DFT results

1. ZrTiSi4 (Amm2), (010) surface, 7.2 Å film: DFT (LDA) work function φ 4.57 eV